First-principles data

When Li2MgSiS4 (I-4, No. 82) is calculated with DFT-HSE06, the calculated band gap is 4.54 eV. When CdSnBi2 (Fm-3m, No. 225) (at p = 3 GPa) is calculated with DFT-HSE06, the calculated band gap is 0.00 eV. We ran DFT-r2SCAN on NaAg3HfS4 (Ima2) and found that its energy of formation is -0.82 eV per atom. We ran DFT-r2SCAN on Si5GeSn4 (R3m, No. 160) (-0.5% biaxial strain parallel to (10-10)) and found that its lattice constant c is 50.97 Å, its density is 4.432 g/cm³, its mean distance to the nearest neighbour is 2.444 Å, its shortest distance from Sn to its first shell of neighbours is 2.573 Å, its longest distance from Sn to its first shell of neighbours is 2.821 Å and its strain normal to the (10-10) plane is 0.280 %. When Al4AsSb3 (Pmm2, No. 25) is calculated with DFT-HSE06, the calculated band gap is 1.46 eV. We ran B3PW91 on Sb2STe2 (P2/m, No. 10) (-1% [010] uniaxial strain) and found that its calculated smallest direct gap is 1.069 eV and its median energy of the optical transitions is 2.626 eV. When LiCdCl3 (Cmc2_1, No. 36) is calculated with PET-OMat-S (machine-learned potential) (remark: doubtful: it includes the strain energy of another functional's geometry), the energy of formation is -1.52 eV per atom. We ran DFT-r2SCAN on HfTiFe3P2 (R3m, No. 160) (remark: doubtful) and found that its mean electron mass is 1.75 electron masses. We ran DFT-r2SCAN on Y3As2Bi (P-3m1, No. 164) (P-3m1 atomic arrangement with 33% mixed pairs) and found that its volume is 26.8 Å³ per atom. When FePd3 (I4/mmm) is calculated with EAM (force field) (remark: without LO-TO splitting), the top optical phonon is 228 cm⁻¹. When C16H10ZnN4S4 (C2, No. 5) (-1% biaxial strain parallel to (010)) is calculated with r2SCAN+D3(BJ), the lattice constant a is 22.32 Å, the lattice constant b is 5.038 Å, the lattice constant c is 7.851 Å, the density is 1.805 g/cm³, the mean distance to the nearest neighbour is 1.254 Å and the shortest distance from H to its first shell of neighbours is 1.081 Å. We ran HSE06+D3(BJ) on C10H16N2O3Se4 (C2/c, No. 15) and found that its calculated band gap is 3.39 eV.